DFT results

Crystal; System; Functional; Remark; ⁷⁵As nuclear quadrupole coupling constant [MHz]; Spin density integrated over the atom's Voronoi cell [electrons]
gallium arsenide (GaAs); Ga(As) center, charge +1, spin 3/2, about Td symmetry, nucleus: As with 4 Ga at 2.45 Å, 6.95 Å from the atom with the most spin, mean of 12 alike; DD-PBE0 on HSE06 geometries; the ground state is unsure; 3.95; 0.004